Simulation summary

A neutral Pt vacancy (site 2 of 3) in Sr2CaPt7Si2 (C2/m) (36-atom cell) was studied in r²SCAN, where its average DOS within approximately ±0.4 eV of the Fermi level equals 0.350 states/eV per atom.
Within PBEsol, Ba3InSb2O9 (P-3m1) is found to have an average DOS within approximately ±0.4 eV of the Fermi level of 0.057 states/eV per atom.
Br1 Cl1 O1 Os1 (C2/c) was studied in TM, where its average DOS within approximately ±0.4 eV of the Fermi level equals 0.260 states/eV per atom.
FePt3 (I4/mmm) was studied in r²SCAN, where its average DOS within approximately ±0.4 eV of the Fermi level equals 0.845 states/eV per atom, its spin polarization P close to the Fermi level equals -14.70 % and its highest spin moment of any atom equals 3.435 μB. Experiment gives FePt3 (Pm-3m) an ordered moment of 3.3 μB (for Fe).
Within HSE06, a neutral N vacancy (site 1 of 3) in Hf5TiC3N3 (P3m1) (36-atom cell) is found to have an average DOS within approximately ±0.4 eV of the Fermi level of 0.221 states/eV per atom.
The As_Fe defect in B1 Fe1 (Cmcm) (1 out of 12) was studied in mTASK, where its average DOS within approximately ±0.4 eV of the Fermi level equals 0.445 states/eV per atom, its spin polarization P close to the Fermi level equals -30.63 %, its total spin moment ms of the cell equals 24.62 μB and its highest spin moment of any atom equals 2.464 μB.
Within HSE06, the Ga_Zn defect (4-fold site) in Pt4 Sr3 Zn4 (C2/m) (1 out of 12) is found to have an average DOS within approximately ±0.4 eV of the Fermi level of 0.301 states/eV per atom.
Within BEEF-vdW, a neutral N interstitial in Ta4Nb4CN3 (P3m1) (48-atom cell) is found to have an average DOS within approximately ±0.4 eV of the Fermi level of 0.437 states/eV per atom.
Within PBEsol, Ti2TaGe (P4/mmm) is found to have an average DOS within approximately ±0.4 eV of the Fermi level of 0.817 states/eV per atom.
The Ga_Ta defect (14-fold site) in Se1 Ta2 (P4/nmm) (1 out of 16) was studied in rVV10, where its average DOS within approximately ±0.4 eV of the Fermi level equals 0.600 states/eV per atom.
Cd substituting for Ca in CaMnRuGe2 (I-4m2) (1 in 5) was studied in HSE06, where its average DOS within approximately ±0.4 eV of the Fermi level equals 0.314 states/eV per atom, its spin polarization P close to the Fermi level equals -5.75 %, its total spin moment ms of the cell equals 16.6 μB and its highest spin moment of any atom equals 3.981 μB.
Within HSE06, a neutral Ti-on-Hf antisite in Hf6TiN7 (R-3) (28-atom cell) is found to have an average DOS within approximately ±0.4 eV of the Fermi level of 0.297 states/eV per atom.
Within r2SCAN+D3(BJ)-ATM, the P_O defect in Cu3 O12 Ru4 (Im-3) (1 out of 24) is found to have an average DOS within approximately ±0.4 eV of the Fermi level of 0.625 states/eV per atom.
The La_Ca defect in Ca1 Nb1 Pd6 (P4/mmm) (1 out of 4) was studied in r2SCAN+SOC, where its average DOS within approximately ±0.4 eV of the Fermi level equals 0.246 states/eV per atom.
The Fe_Co defect in Co2 Si2 Y1 (I4/mmm) (25% Fe-doped) was studied in PBEsol, where its average DOS within approximately ±0.4 eV of the Fermi level equals 0.570 states/eV per atom.
Ca3 Ga9 Pt2 (C2/m) was studied in r2SCAN+D3(BJ)+SOC, where its average DOS within approximately ±0.4 eV of the Fermi level equals 0.299 states/eV per atom.